Computed values

r²SCAN run on Cu2In2S3Te in C2, Cd substituting for Cu, 1 in 8 finished: lattice constant a = 12.86 Å, lattice constant b = 5.763 Å, lattice constant c = 5.747 Å, mean distance from the doped site to its 4 nearest neighbours = 2.626 Å, change in volume per atom = 2.946 %